Formula, Symmetry, Case, Functional, Remark, Result
fluorite-type In2Pt, -, -, RPA@r2SCAN, -, E_f -0.54 eV atom⁻¹
Ca4Ba2SeTe5, C2/m, -, LC-ωPBE, -, calculated Eg 6.62 eV
Sn3In3Ni4, P2/c, 2/2 SL, PET-OMat-S (machine-learned potential), -, modulus of rigidity (Hill average) 29.21 GPa; E_Hill 78.95 GPa; Voigt-Reuss-Hill Poisson ratio ν_VRH 0.352; aggregate compressional wave velocity VP 3.905 km s⁻¹; transverse acoustic velocity vT in polycrystalline form 1.868 km s⁻¹; Debye temperature from elastic constants 236.2 K
NbS, P-6m2, -, HSE06 hybrid DFT, doubtful: it includes the strain energy of another functional's geometry, E_f -1.05 eV atom⁻¹
Ni3Pt2Pd2Mn, P4/nmm, 2/2 SL, vdW-DF2, -, D(E) averaged from about 0.4 eV below to about 0.4 eV above EF 1.335 states/eV per atom; degree of spin polarisation around EF -11.14 %; max. atomic spin moment ms 3.369 Bohr magnetons
WPt2Co, Cmcm, -, DFT (PBEsol), -, E_f -0.21 eV atom⁻¹
PtV4, R-3m, -, MS2, -, D(E) averaged from about 0.4 eV below to about 0.4 eV above EF 1.067 states/eV per atom
CdSbP, R3m, -, MS0, -, D(E) averaged from about 0.4 eV below to about 0.4 eV above EF 0.336 states/eV per atom